DFT results

r²SCAN gives interstitial H in amorphous In-Ga-Zn-O with an In:Ga:Zn atomic ratio of 1:3:6 (charge +1, as a hydroxyl whose O is bonded to Zn at 1.99 Å, Zn at 2.01 Å, Zn at 2.04 Å, with the next O 2.5 Å from H) (remark: a learned potential made the glass; this method's wavenumbers just missed their lab check) a harmonic O-H stretch wavenumber of 3661 cm-1, a O-H bond length of 0.971 Å and a Bader charge of H of 0.61 e.

r²SCAN predicts that interstitial H in amorphous In-Ga-Zn-O with an In:Ga:Zn atomic ratio of 2:1:1 (charge -1, as a hydroxyl whose O is bonded to Ga at 1.94 Å, In at 2.20 Å, with the next O 1.67 Å from H) (remark: a learned potential made the glass; this method's wavenumbers just missed their lab check) has a harmonic O-H stretch wavenumber of 3253 cm-1, a O-H bond length of 0.985 Å and a Bader charge of H of 0.61 e.

r²SCAN gives H interstitial in amorphous In-Ga-O (In:Ga = 3:1) (charge -1, as a hydroxyl whose O is bonded to In at 2.19 Å, In at 2.26 Å, In at 2.26 Å, with the next O 1.93 Å from H) (remark: a learned potential made the glass; this method's wavenumbers just missed their lab check) a harmonic O-H stretch wavenumber of 3510 cm-1, a O-H bond length of 0.977 Å and a Bader charge of H of 0.59 e.

r²SCAN gives H interstitial in amorphous Ga-Zn-O (Ga:Zn = 1:1) (charge +1, as a hydroxyl whose O is bonded to Ga at 1.86 Å, Zn at 1.95 Å, with the next O 2.1 Å from H) (remark: a learned potential made the glass; this method's wavenumbers just missed their lab check) a harmonic O-H stretch wavenumber of 3594 cm-1, a O-H bond length of 0.973 Å and a Bader charge of H of 0.62 e.

r²SCAN gives H interstitial in amorphous In-Ga-O (In:Ga = 2:1) (charge +1, as a hydroxyl whose O is bonded to In at 2.23 Å, In at 2.26 Å, with the next O 2.2 Å from H) (remark: a learned potential made the glass; this method's wavenumbers just missed their lab check) a harmonic O-H stretch wavenumber of 3651 cm-1, a O-H bond length of 0.971 Å and a Bader charge of H of 0.57 e.

r²SCAN predicts that interstitial H in amorphous InGaZnO4 of low density (5.24 g/cm³) (charge -1, as a hydroxyl whose O is bonded to Zn at 1.97 Å, In at 2.22 Å, In at 2.46 Å, with the next O 1.9 Å from H) (remark: a learned potential made the glass; this method's wavenumbers just missed their lab check) has a harmonic O-H stretch wavenumber of 3558 cm-1, a O-H bond length of 0.975 Å and a Bader charge of H of 0.59 e.

r²SCAN predicts that interstitial H in amorphous In-Ga-Zn-O with an In:Ga:Zn atomic ratio of 10:1:1 (charge +1, as a hydroxyl whose O is bonded to In at 2.16 Å, In at 2.22 Å, In at 2.46 Å, with the next O 2.13 Å from H) (remark: a learned potential made the glass; this method's wavenumbers just missed their lab check) has a harmonic O-H stretch wavenumber of 3664 cm-1, a O-H bond length of 0.970 Å and a Bader charge of H of 0.58 e.

r²SCAN gives interstitial H in amorphous In-Ga-Zn-O with an In:Ga:Zn atomic ratio of 2:3:1 (charge -1, as a hydroxyl whose O is bonded to Ga at 1.95 Å, In at 2.18 Å, In at 2.51 Å, with the next O 1.91 Å from H) (remark: a learned potential made the glass; this method's wavenumbers just missed their lab check) a harmonic O-H stretch wavenumber of 3413 cm-1, a O-H bond length of 0.982 Å and a Bader charge of H of 0.61 e.